compound; case; method; remark; result
alpha-Al₂O₃; Mg-for-Al substitution neighboring a C-for-Al substitution, defect charge -1, electron spin 1/2, point symmetry ~C1; PBEsol on HSE06 geometries; -; "N↑ − N↓ summed over all Al atoms 0.06 electrons; N↑ − N↓ summed over all C atoms 0.66 electrons; N↑ − N↓ summed over all Mg atoms 0.00 electrons; N↑ − N↓ summed over all O atoms 0.28 electrons"
w-AlN; O-for-N substitution neighboring a Ga-for-Al substitution, charge state 0, total spin 1/2, point group approx. Cs; DD-PBE0 on HSE06 geometries; this charge is never the stable one; "N↑ − N↓ summed over all Al atoms 0.15 electrons; N↑ − N↓ summed over all Ga atoms 0.39 electrons; N↑ − N↓ summed over all N atoms 0.31 electrons; N↑ − N↓ summed over all O atoms 0.15 electrons"